Calculated properties

crystal, symmetry, system, functional, remark, substitution energy [eV]
Ta3Nb3AsP5, P1, "Ti_Ta center (next to 4 As and 2 P), 1 in 12", PET-MAD-S 1.6 (machine-learned potential), -, -0.82
ilmenite-type CaSnO3, -, "Ru_Sn center, 1 in 8", AM05, doubtful: it includes the strain energy of another functional's geometry, 3.21
Fe3B2, P4/mbm, "Mn substituting for Fe (4-fold site), 1 in 24", PBEsol, -, 0.06
ScZr4N4, I4/m, "In substituting for Sc, 1 in 4", r2SCAN, -, 4.05
alpha-PbO2-type SnO2, Pbcn, "P substituting for O, 1 in 16", MACE-MPA-0+D3(BJ) (machine-learned potential), -, 6.00
ScGaAlN3, P63mc, "P_N center (next to 3 Al and 1 Sc), 1 in 18", HSE06, doubtful: it includes the strain energy of another functional's geometry, 1.47
Ag2TlAlS4, I-4, "Ge_Al center, 1 in 4", MS-PBEl, doubtful: it includes the strain energy of another functional's geometry, 2.60
Ta3Mo8, C2/m, "W_Ta center (site 2 of 2), 1 in 9", r2SCAN+rVV10, doubtful: it includes the strain energy of another functional's geometry, 0.44
MgCu4Zn3, P4/mmm, "Ga_Zn center (site 3 of 3), 1 in 12", BEEF-vdW, doubtful: it includes the strain energy of another functional's geometry, 0.00
Fr2KAlCl6, Fm-3m, "Sr_K center, 1 in 4", HSE06, doubtful: it includes the strain energy of another functional's geometry, 1.29
BaIrP, P213, "S_P center, 1 in 8", r2SCAN, -, 0.02
Al2BP2As, I-4m2, "Ge_P center, 1 in 18", r2SCAN+SOC, -, 1.78
Mg3AuZn2, P4/mmm, "Al substituting for Zn, 1 in 8", LDA, doubtful: it includes the strain energy of another functional's geometry, 0.16
MnFeSi2, Fm-3m, "Re_Mn center, 1 in 8", r2SCAN-L, doubtful: it includes the strain energy of another functional's geometry, 0.91
L10 CoPt, -, "Lu_Pt center, 1 in 16", BLYP, doubtful: it includes the strain energy of another functional's geometry, -0.94
Sc6InGa, P4/mmm, "Sn_Ga center, 1 in 4", r2SCAN, -, -0.41
A15 Cr3Si, -, "Hf_Cr center, 1 in 24", PBEsol, -, 1.25
A15 Nb3Ir, -, "W_Ir center, 1 in 8", MACE-MPA-0 (machine-learned potential), -, 1.76
InGaAlSb3, P2, "Si_In center, 1 in 4", HSE06, doubtful: it includes the strain energy of another functional's geometry, 1.61
Sc2C, P-3m1, "Ta_Sc center, 1 in 18", PBEsol, -, 0.07
Pb4SSe3, Cmmm, "I_Se center (site 1 of 2), 1 in 12", r2SCAN, doubtful, 0.85
GeSi7, P-4m2, "Sn_Ge center, 1 in 4", PET-MAD-S 1.6 (machine-learned potential), -, 0.65
Pb7S3Se4, Cm, "Te_Se center (site 1 of 4), 1 in 12", r2SCAN+rVV10, doubtful: it includes the strain energy of another functional's geometry, 0.55
Na5CuO2S, P4/mmm, "Ag_Cu center, 1 in 4", r2SCAN, -, 0.80
TiNbSi, P31m, "Mo_Ti center, 1 in 9", HSE06, -, 1.05
PtPdAl, Pnma, "Si substituting for Al, 1 in 8", PET-OMat-S (machine-learned potential), -, 0.72
Cd7Se3Te4, R3m, "As substituting for Te (site 1 of 4), 1 in 12", PBEsol, -, 1.33
CoI2O6, P21, "N_O center (site 1 of 6), 1 in 24", HSE06, -, 4.46
WMoS2Se2, -, "As_S center (next to 2 Mo and 1 W) in a sheet, 1 in 12", N12, doubtful: it includes the strain energy of another functional's geometry, 1.96
Al4N2PAs, P3m1, "C_As center, 1 in 4", PBEsol, -, -0.61
Ba2TiOF6, Cc, "Br_F center (site 2 of 6), 1 in 24", MS1, doubtful: it includes the strain energy of another functional's geometry, 3.50
RhNiP, P4/nmm, "Al_Ni center, 1 in 8", AM05, doubtful: it includes the strain energy of another functional's geometry, 1.80